DFT results

Within r2SCAN, V5Ta9Ti4Ge6C12 (P3m1) is found to have a misfit strain for the best symmetry-preserving match to 4H-SiC(0001) of 1.0 %, a MCIA on 4H-SiC(0001) (mismatch ≤ 2%) of 8 Å², an in-plane strain for the best simple match to a 4H-SiC(0001) substrate without symmetry breaking of 1.0 % and an epitaxial strain on 4H-SiC(0001) at the optimal simple lattice match of 1.0 %.